Simulation summary

## O-vacancy defect in an a-In-Zn-O film composition of In:Zn = 2:1 (atomic), mean over samples
HISS results
remark: a learned potential made the glass; not checked against measurements
long-range migration barrier from the lowest-energy site, charge state +2: 1.31 eV

## H interstitial in amorphous In-Ga-Zn-O (In:Ga:Zn = 2:1:1), 171-atom sample no. 8
r2SCAN results
remark: a learned potential made the glass; the activation energy is too high, to judge by measurements
long-range migration barrier from the lowest-energy site, charge state +1: 1.56 eV

## O-vacancy defect in an a-In-Ga-O film composition of In:Ga = 2:1 (atomic), 180-atom sample no. 8
HSE06 results
remark: a learned potential made the glass; not checked against measurements; the highest saddle's energy is only estimated
long-range migration barrier from the lowest-energy site, charge state +2: 1.27 eV

## interstitial hydrogen in amorphous InGaZnO4 quenched at 270 K/ps, 168-atom sample no. 5
r2SCAN results
remark: a learned potential made the glass; the activation energy is too high, to judge by measurements
long-range migration barrier from the lowest-energy site, charge state +1: 1.09 eV

## H interstitial in amorphous In-Ga-Zn-O (In:Ga:Zn = 2:3:1), 174-atom sample no. 8
DD-PBE0 results
remark: a learned potential made the glass; the activation energy is too high, to judge by measurements; the highest saddle's energy is only estimated
long-range migration barrier from the lowest-energy site, charge state +1: 1.42 eV

## a-In-Zn-O (In:Zn = 1:1) containing an H_i defect, mean over samples
DD-PBE0 results
remark: a learned potential made the glass; the activation energy is too high, to judge by measurements
long-range migration barrier from the lowest-energy site, charge state +1: 1.26 eV

## H interstitial in amorphous In-Ga-Zn-O (In:Ga:Zn = 1:1:2), 162-atom sample no. 5
HISS results
remark: a learned potential made the glass; the activation energy is too high, to judge by measurements
long-range migration barrier from the lowest-energy site, charge state +1: 1.32 eV

## a-In-Ga-O (In:Ga = 1:5) containing an H_i defect, 180-atom sample no. 4
DD-PBE0 results
remark: a learned potential made the glass; the activation energy is too high, to judge by measurements
long-range migration barrier from the lowest-energy site, charge state +1: 1.47 eV

## H interstitial in amorphous In-Ga-Zn-O (In:Ga:Zn = 4:1:1), 174-atom sample no. 4
HISS results
remark: a learned potential made the glass; the activation energy is too high, to judge by measurements
long-range migration barrier from the lowest-energy site, charge state +1: 1.62 eV

## H interstitial in amorphous In-Ga-Zn-O (In:Ga:Zn = 1:4:1), 174-atom sample no. 1
HISS results
remark: a learned potential made the glass; the activation energy is too high, to judge by measurements
long-range migration barrier from the lowest-energy site, charge state +1: 1.55 eV

## oxygen vacancy in amorphous In–Ga–Zn–O (In:Ga:Zn = 10:1:1), 177-atom sample no. 1
DD-PBE0 results
remark: a learned potential made the glass; not checked against measurements
long-range migration barrier from the lowest-energy site, charge state +2: 1.38 eV

## amorphous In2O3 containing an H_i defect, 180-atom sample no. 5
DD-PBE0 results
remark: a learned potential made the glass; the activation energy is too high, to judge by measurements
long-range migration barrier from the lowest-energy site, charge state +1: 1.39 eV

## oxygen vacancy in amorphous In–Ga–Zn–O (In:Ga:Zn = 1:2:1), 171-atom sample no. 5
DD-PBE0 results
remark: a learned potential made the glass; not checked against measurements; corrected for the glass's own relaxation
long-range migration barrier from the lowest-energy site, charge state +2: 1.69 eV

## H interstitial in amorphous In-Ga-Zn-O (In:Ga:Zn = 1:3:2), 168-atom sample no. 3
DD-PBE0 results
remark: a learned potential made the glass; the activation energy is too high, to judge by measurements
long-range migration barrier from the lowest-energy site, charge state +1: 1.86 eV

## oxygen vacancy in amorphous In–Ga–Zn–O (In:Ga:Zn = 4:2:3), 168-atom sample no. 6
HISS results
remark: a learned potential made the glass; not checked against measurements; corrected for the glass's own relaxation
long-range migration barrier from the lowest-energy site, charge state +2: 1.20 eV

## an O vacancy in amorphous In-Ga-Zn oxide (In:Ga:Zn = 5:1:6), mean over samples
r2SCAN results
remark: a learned potential made the glass; not checked against measurements
long-range migration barrier from the lowest-energy site, charge state +2: 1.18 eV